Simulation summary

## cubic Y2O3 (space group Ia-3), Fe on Y's site, charge 0, spin 5/2, on the Y site with 6 O at a mean 2.28 Å, about S6 symmetry, nucleus: Fe with 6 O at 2.12 to 2.13 Å, part of the defect and with the most spin
PBEsol on HSE06 geometries results
remark: transition-metal guests' couplings missed their lab check; the orbital term is left out, and may be large
⁵⁷Fe isotropic HFC constant: -16.3 MHz
⁵⁷Fe dipolar hyperfine parameter A$_{dip}$ (A∥ = A$_{iso}$ + 2A_dip): -0.09 MHz

## Ge, substitutional Fe, at the measured lattice, charge -2, spin 2, about D2d symmetry, nucleus: Fe with 4 Ge at 2.40 Å, part of the defect and with the most spin
PBEsol on HSE06 geometries results
remark: transition-metal guests' couplings missed their lab check; another electronic state than HSE06's; the orbital term is left out, and may be large
⁵⁷Fe isotropic HFC constant: -3.99 MHz
⁵⁷Fe dipolar hyperfine parameter A$_{dip}$ (A∥ = A$_{iso}$ + 2A_dip): 3.69 MHz

## GaN, As–Fe defect pair ($\mathrm{As_{N}}$–$\mathrm{Fe_{Ga}}$), charge 0, spin 5/2, about C3v symmetry, nucleus: Fe with 3 N at 1.95 Å and 1 As at 2.30 Å, part of the defect and with the most spin
r2SCAN on HSE06 geometries results
remark: transition-metal guests' couplings missed their lab check; the orbital term is left out, and may be large
⁵⁷Fe isotropic HFC constant: -8.16 MHz
⁵⁷Fe dipolar hyperfine parameter A$_{dip}$ (A∥ = A$_{iso}$ + 2A_dip): -0.49 MHz

## beta-Ga$_2$O$_3$, Fe–Mg defect pair ($\mathrm{Fe_{Ga}}$–$\mathrm{Mg_{Ga}}$), charge +1, spin 3/2, on the Ga site with 6 O at a mean 2.00 Å and the Ga site with 6 O at a mean 2.00 Å, about C1 symmetry, nucleus: Fe with 6 O at 1.75 to 1.98 Å, part of the defect and with the most spin
DD-PBE0 on HSE06 geometries results
remark: transition-metal guests' couplings missed their lab check; the ground state is unsure; the orbital term is left out, and may be large
⁵⁷Fe isotropic HFC constant: -14.7 MHz
⁵⁷Fe dipolar hyperfine parameter A$_{dip}$ (A∥ = A$_{iso}$ + 2A_dip): 0.45 MHz

## AlN, Fe substitutional on Al, charge +1, spin 2, about C3v symmetry, nucleus: Fe with 4 N at 1.89 to 1.91 Å, part of the defect and with the most spin
DFT-HSE06 results
remark: transition-metal guests' couplings missed their lab check; the orbital term is left out, and may be large
⁵⁷Fe isotropic HFC constant: -13.0 MHz
⁵⁷Fe dipolar hyperfine parameter A$_{dip}$ (A∥ = A$_{iso}$ + 2A_dip): -2.87 MHz